Simulation summary

CsCl-type ScRu was studied in DFT-r2SCAN, where its density of states within about 0.4 eV of the Fermi level equals 0.869 states/eV per atom, its shear modulus (Hill average) equals 57.38 GPa, its Young's modulus (Hill average) equals 152.9 GPa, its elastic constant C11 equals 262.4 GPa, its elastic constant C12 equals 96.40 GPa and its elastic constant C44 equals 44.64 GPa. Experimentally, it has a Young's modulus of 155 GPa (B2).